Q: What does HSE06 hybrid DFT give for BaLi₂AlS₄ (I222) (at the lattice parameters of BaAg₂AlS₄)?
A: The mean density of states in a window of roughly ±0.2 eV centred on E_F is 0.799 states/eV per atom.

Task: estimate the vdW-DF3-opt2 result for CaPtGeSi₂ (I4mm).
Answer: mean density of states in a window of roughly ±0.2 eV centred on E_F 0.282 states/eV per atom